Calculated properties

Compound, Symmetry, System, Functional, Remark, Result
Si on C's site near the interface of nitrided SiO2 on the polar faces of 4H-SiC, -, "3.1 Å into the 4H-SiC from interface 2, the C face, (000-1), of 4H-SiC against nitrided SiO2, at a site bonded to 4 Si", HISS, one site in one model; a metastable level in HSE06; not converged with the cell's size; a broken-symmetry spin state; the same calculation in HSE06 missed its lab check, "ε(+2/+1) − E_VBM, 4H-SiC 0.30 eV"
β-Si3N4(0001) with a mixed termination of 6.0 NH and 6.0 Cl per nm², -, "etch step (*N)2(*NH)SiCl + HF(g) + NH3(g) → (*N)(*NH)SiClF + *NH + NH3(g) (HF breaking the Si-N back bond (to *N), with NH3 as the proton's relay), 1.50 nm² cell", HSE06-D3(BJ)//r²SCAN+rVV10, one edge is a state of the slab's back, "theoretical band gap of the thin slab before the reaction step, including surface states 4.97 eV; slab valence band maximum (VBM) including surface states, relative to vacuum, before reaction -7.06 eV; slab conduction band minimum (CBM) including surface states, relative to vacuum, before reaction -2.09 eV; theoretical thin-slab E_gap incl. surface states after reaction and desorption of any volatile product 4.97 eV; vacuum-referenced energy of the slab's highest occupied state after reaction and desorption of any volatile product -7.16 eV; lowest unoccupied orbital energy ε_LUMO of the slab relative to E_vac (post-step, any volatile product removed) -2.18 eV"
amorphous indium gallium oxide with an atomic In:Ga ratio of 2:1, -, "In atom (bonded to 6 O; 3.50 Å from the defect) at interstitial H (charge +1; as a hydroxyl; nearest metals In at 2.6 Å, In at 2.6 Å, In at 2.8 Å, Ga at 2.8 Å and Ga at 3.0 Å)", LAK on r²SCAN geometries, "such values missed their lab check, which had only other elements; a learned potential made the glass; the sign means little, as η is near 1", C_Q (e²qQ/h) of ¹¹⁵In 210 MHz
"V_As near the In0.5Ga0.5As/InP(001) interface, with the In0.5Ga0.5As pseudomorphic", -, "3.7 Å into the In0.5Ga0.5As from interface 1, at a site bonded to 2 Ga + 2 In, Fermi level at the VBM of In0.5Ga0.5As, against grey As", DFT-HSE06, one site in one model; the defect moves or rebonds away from this site; not converged with the cell's size; not checked against measurements, "formation energy, charge state -3 5.73 eV"
gas-phase dissociative ionization e⁻ + NbCl5(OMe2) → NbCl4(OMe2) + Cl⁺ + 2 e⁻, -, -, B2GP-PLYP-D3(BJ)//ωB97X-D3(BJ), not checked against measurements, thermochemical threshold at 0 K 15.88 eV
one additional S atom incorporated in an amorphous Ta4N5 matrix, -, mean over cells, r²SCAN on a learned potential's geometries, "a learned potential made the glass; too high, as those sites weren't relaxed in DFT", median excess energy of the other sites over the most stable one 4.27 eV
(001)-oriented polar orthorhombic HfO2 (space group Pca2_1) between short-circuited titanium-terminated TiC(111) electrodes, -, "8 cation planes thick, rock-salt TiC strained to fit the film, abrupt single-domain model, polarization counted from cubic fluorite, at the interface that the polarization points away from", r²SCAN+rVV10, not checked against measurements; the film became distorted at an interface, d(outermost film cations–first electrode plane) 2.82 Å; buckling of the first electrode layer 0.15 Å; areal Bader charge density of the nearer half of the electrode 6.30 e/nm²; average atoms-in-molecules (AIM) charge q(O) of the film's outermost oxygen -1.38 e; maximum O–cation rumpling at the film's termination (positive for O outward) 1.65 Å
reaction Ru(Me-amd)2(CO)2* → Ru(CH3NC(CH3)NCH2)(Me-amd)(CO)2* + H* on Ru(10-15) precovered with 10.6 B per nm², -, "1.69 nm² cell, Me-amd: N,N'-dimethylacetamidinate", optB88-vdW//rev-vdW-DF2, "the same calculation in rev-vdW-DF2 missed its lab check on clean surfaces' barriers; the barrier may be far too high, as the path may not begin at the reactant's lowest pose; the surface itself rearranges; the search may have missed a lower arrangement of the layer; it binds differently on the clean surface", "ΔEa,app (covered − clean), with gas-phase reference states 2.14 eV"
Si, -, "point defect Ti_Si, with the pure elements as reservoirs", DFT-HSE06, a hybrid suits this metal reservoir poorly; not checked against measurements, ΔEf(q = -1) with the Fermi energy at the VBM 3.11 eV
amorphous indium gallium oxide with an atomic In:Ga ratio of 3:1, -, "O atom (bonded to 3 In and 1 Ga; 2.80 Å from the defect) at an O vacancy (charge 0; the missing O was bonded to 3 In and 1 Ga; nearest metals In at 1.5 Å, In at 2.4 Å, Ga at 2.5 Å, In at 2.6 Å and In at 2.8 Å)", HSE06 on r²SCAN geometries, "such values missed their lab check; a learned potential made the glass; it may ionize in a larger cell; includes a lasting rearrangement of the glass; the sign means little, as η is near 1", electric quadrupole coupling constant C_Q of the O-17 nucleus -2.83 MHz
S-site-doped 2H-WS2 (P63/mmc) with an atomic ratio Se/(S + Se) of 1% (3.7×10²⁰ cm⁻³), -, "bulk layered crystal, periodic array of neutral dopants, at the undoped r2SCAN+rVV10 lattice, no spin-orbit coupling", LAK on r²SCAN+rVV10 geometries, the same calculation in HSE06 missed its lab check, "theoretical energy gap change due to doping, between the band edges of host character -0.003 eV"
α-cristobalite SiO2(101) with 4.9 single silanols per nm², -, "band of the bend of OH bonded to Hf (one mode per cell) at the reacting site after the step Hf-O-H* + Ti(OMe)4 → Hf-O-Ti(OMe)3* + MeOH (earlier: HfCl4 binds at O-H and loses Cl as HCl, then H2O replaces the grafted group's Cl with OH, releasing HCl (three times)), 1.6 nm² cell", r²SCAN+rVV10, "such values missed their lab check in r2SCAN+rVV10; the product may have lower forms; less sure, as it couples to atoms that were held", harmonic wavenumber 423 cm^-1; harmonic wavenumber with deuterium substituted for hydrogen 341 cm^-1
bare bixbyite Y2O3(111), -, "Cl atom (in Cl3Hf; bonded to Hf, and to Y of the surface; one of 2 alike) of reacted HfCl4 (split into Cl3Hf (on O and Y) and Cl (on Y)), coverage 0.52 per nm²", HSE06 ΔSCF on r²SCAN+rVV10 geometries, "its lab check passed, but had no case like this; other products may be lower", "Cl 2p3/2 BE (vs. E_vac of the adsorbate-free surface, one-point calibration to experiment) 202.88 eV"
polar Pca2₁ ZrO2 with cation-site fractions of 6.25% Ge and 6.25% Sn, -, "stress-free, one quasi-random Zr28Ge2Sn2O64 cell", DFT (LDA), -, "average clamped static dielectric constant 27.0; clamped static relative permittivity along a (long axis) 20.0; static dielectric constant along b at fixed strain 27.9; εcc(0) at fixed strain, c being the polar axis 32.9"
"SiC (polytype 4H, P63mc) with 7.6×10²⁰ cm⁻³ of S impurities at 1.56% occupancy of the C sublattice", -, "periodic array of neutral dopants, site beside 4 Si (hexagonal), at the undoped r2SCAN lattice, site symmetry m, no spin-orbit coupling", DFT-r2SCAN, "not checked against measurements; another form is close in energy, and other methods may prefer it", "theoretical average energy of the dopant-induced band in the gap above Ev 2.07 eV; theoretical low-energy edge of the impurity band in the forbidden gap, measured from the VB top 1.75 eV; theoretical energy above the VBM of the top of the impurity band in the bandgap 2.20 eV; degree of filling of the impurity band in the forbidden gap 100 %; weight of the in-gap impurity states on the S site 2 %; fraction of the in-gap impurity band localized on the nearest neighbors of S 24 %"
am-Ta2O5 with a surface OH concentration of 4.7 per nm², -, "Hf atom (in C6H17HfN2O; bonded to 2 N and O, and to 2 O of the surface) of the adsorbed product of the step O-Hf(NEtMe)3* + H2O → O-Hf(NEtMe)2(OH)* + HNEtMe (earlier: Hf(NEtMe)4 binds at O-H and loses NEtMe as HNEtMe), coverage 0.79 per nm²", HSE06 ΔSCF on r²SCAN+rVV10 geometries, "not checked against measurements; one small patch, and a learned potential made the glass; the surface is metastable, as it has a lower form; the product may have lower forms; less sure for a transition metal in a compound", Hf 4f7/2 binding energy minus that of Hf coordinated to 4 N in gas-phase TEMAHf 0.33 eV
rutile TiO2 supercell (16 formula units) with 2 Al and 1 Mo substituting for Ti atoms, -, "lowest arrangement found, stress-free, space group Fmm2, the ideal rutile cell's axes a ≤ b, single domain at 0 K and fixed strain", DFT (LDA), the same calculation in r2SCAN+rVV10 missed its lab check; functionals disagree on whether it's polar; undoped rutile TiO2 comes out much too soft, lowest principal static dielectric constant 117; middle eigenvalue of the static dielectric tensor 184; maximum static dielectric eigenvalue ε_max 219
short-circuited Pt(111)/Hf0.5Zr0.5O2(111)/Pt(111) capacitor with the film in the ferroelectric Pca2_1 phase, -, "8 cation planes thick, ordered alloy, fcc Pt strained to fit the film, abrupt single-domain model, polarization counted from cubic fluorite", r²SCAN+rVV10, this method missed its lab check; an electrode reconstructed; includes any change in the interface's bonding, Φn(P away from electrode) − Φn(P toward electrode) 0.03 eV; effective screening length of the electrodes 0.004 Å
iodine loss from adsorbed SiH2I2 (SiH2I2* → SiH2I* + I*) on the Si-terminated C54-TiSi2(111) slab carrying 4.4 preadsorbed CH3CH(CH3)O/nm², -, 1.36 nm² cell, harmonic transition-state theory on rev-vdW-DF2, "this method missed its lab check on clean surfaces' barriers; the layer has a lower arrangement that the search missed; the surface itself rearranges; counts from the reactant's rearranged layer; the top may be too high, as its layer is in a higher form than the reactant's; the search may have missed a lower arrangement of the layer; getting through the layer probably has a higher barrier; no saddle, and the path may rise further", "log10 of the reactive uptake coefficient at 300 °C, excluding site blocking by the layer -13.4"
clean β-Ga2O3(010) surface, -, "Si atom (in SiH2; bonded to 2 H, and to 2 O of the surface) of reacted SiH2Cl2 (split into SiH2 (on O) and 2 × Cl (on Ga)), coverage 0.73 per nm²", r²SCAN+rVV10, "the surface is metastable, as it has a lower form; other products may be lower", "shortest Si–H bond 1.46 Å; longest Si–H bond length 1.48 Å; shortest Si(adsorbate)–O(surface) bond length 1.66 Å; longest adsorbate–surface Si–O bond 1.70 Å; height along the surface normal, measured from the adsorbate-free slab's topmost heavy atom 1.1 Å"
pristine Cu(111), -, "N atom (bonded to 2 C and Zr; N-C 1.45 Å, N-Zr 2.06 Å) of intact adsorbed Zr(NEtMe)4, coverage 0.67 per nm²", RPBE ΔSCF on r²SCAN+rVV10 geometries, "its lab check passed, but had no case like this", "EB(N 1s) (EF = 0, calibrated to one experimental line) 397.86 eV"
transition state of the gas-phase ligand metathesis of RhCl3 with GeH4 yielding RhHCl2 and GeH3Cl, -, triplet path, ωB97X-D3(BJ), -, distance between the Rh and Cl atoms of the bond being broken 2.35 Å; Mayer bond order for the Rh-Cl bond being cleaved 0.77; distance between the Ge and H atoms of the bond being broken 2.30 Å; Mayer bond order for the Ge-H bond being cleaved 0.07; Rh-H distance (forming bond) 1.50 Å; forming-bond Rh-H Mayer BO 0.85
beryllium diffusion along the coincidence-site-lattice interface between rhodium (111) and titanium-terminated TiN(111), -, "matched at 16:13 surface cells, rotated by 13.9°, TiN strained by -0.4% and -0.4%", RPBE, "the same calculation in r2SCAN missed its lab check; an idealized interface; metastable, as the host can rebuild around the defect", "activation energy difference relative to bulk diffusion, along the easiest direction -0.41 eV; ΔQ + E_seg for the direction of lowest activation energy, with ΔQ = Qgb − Q_bulk -0.47 eV"
C, Fd-3m, "Ge on C's site next to S on C's site, charge -1, spin 1/2, about Cs symmetry, nucleus: C with 4 C at 1.51 to 1.55 Å, 5.3 Å from the atom with the most spin, mean of 2 alike", PBEsol on HSE06 geometries, -, isotropic ¹³C hyperfine coupling constant 18.8 MHz; ¹³C anisotropic hyperfine parameter b (A∥ = a + 2b) 0.90 MHz; net spin within the atom's Voronoi cell 0.011 electrons
tetragonal W5Si3, "I4/mcm, tetragonal", "W5Si3-type structure, in tension along [100], other stresses relaxed", DFT-PBEsol, -, true axial stress σt under 1% tensile strain 3.73 GPa; true axial stress σt under 2.5% tensile strain 8.72 GPa; true axial stress σt under 5% tensile strain 15.3 GPa; true axial stress σt under 7.5% tensile strain 19.8 GPa; true axial stress σt under 10% tensile strain 22.4 GPa; true axial stress σt under 12.5% tensile strain 23.7 GPa
O_i close to the Ge(001)–GeO2 boundary, -, "0.6 Å into the amorphous GeO2 from interface 1, bonded to 2 Ge at charge 0, bonded to 2 Ge at charge -2, Fermi level at the VBM of Ge, against O2 molecules", DFT-r2SCAN, one site in one model; not checked against measurements, "formation energy, charge state -2 -0.88 eV"
Mn at the Σ9 (221)[1-10] symmetric tilt grain boundary in fcc Rh, -, "substituting for Rh, 2.31 solute atoms per nm²", LDA + Landauer transport, the same calculation in r2SCAN missed its lab check on pure metals' clean boundaries; what a magnetic solute adds depends strongly on the functional; may not be converged, spin-up specific resistance 0.843 fΩ m²; spin-down areal resistance 1.03 fΩ m²
first transition state in the aqueous oxidation of the Si-H bond of SiH(NH2)2-H (a cluster model of hydrogen-rich nitride or polysilazane) by H2O2, -, "3 further explicit waters, etchant at 1 mol/L, multistep oxidation; at this point: Si-O forms and 2 H transfers", ωB97M-V/SMD//B3LYP-D4, -, Wiberg bond order between the central Si and the leaving H 0.89; charge of the central Si in Knizia's intrinsic atomic orbital scheme 1.24 e; IAO charge q(H) of the leaving atom -0.18 e; Wiberg bond index of the forming Si–O bond 0.19
amorphous indium zinc oxide with an atomic In:Zn ratio of 1:1, -, "In atom (bonded to 6 O; 2.56 Å from the defect) at interstitial H (charge +1; as a hydroxyl; nearest metals In at 2.6 Å, In at 2.6 Å, In at 2.8 Å, Zn at 2.9 Å and Zn at 3.1 Å)", DFT-r2SCAN, "not checked against measurements; a learned potential made the glass; without the cell's charged background, about 0.2 eV higher per unit of positive charge; with the core hole its sign may differ", "initial-state In 1s core-level binding energy shift relative to the In average in the defect-free film 0.16 eV; initial-state contribution to the In 1s binding energy shift, referenced to the same atom with no defect present 0.18 eV"
interstitial H near the interface of amorphous Al2O3 on amorphous Si3N4, -, "4.6 Å into the amorphous Al2O3 from interface 1, bonded to 1 O at charge +1, bonded to 1 Al at charge -1", DFT-HSE06, "one site in one model; a metastable level; the H stays a proton, with its electrons on the stack's own atoms; its depth differs with its charge; this method missed its lab check", "trap energy ET − EV for the +1/0 transition, with respect to the a-Si3N4 valence band 2.76 eV; conduction band minimum of amorphous Si3N4 minus the (+1/0) charge transition level 1.68 eV; trap energy ET − EV for the +1/0 transition, with respect to the a-Al2O3 valence band 5.17 eV; conduction band minimum of amorphous Al2O3 minus the (+1/0) charge transition level 0.26 eV"
As2Se3 glass, -, "one NH3 molecule, at one cell's bottleneck, centred 2.09 Å from the nearest atom of the undisturbed glass, closest contact N to As 2.48 Å", PBE0-D3(BJ) on r²SCAN+rVV10 geometries, not checked against measurements; a learned potential made the glass; a lower path may be missing; counted from a lower form of the glass, migration energy Em (deepest site to the peak of the lowest-barrier path across the glass) 0.67 eV
"Co adatom on monolayer WSe2, biaxial tensile strain ε = 3%, single-adatom limit", -, -, rev-vdW-DF2, "the same calculation in r2SCAN+rVV10 missed its lab check on barriers; a lower route may have been missed; the adatom is metastable, as it's lower once it enters or rearranges the surface", "Ed (hopping, easiest direction) 0.869 eV"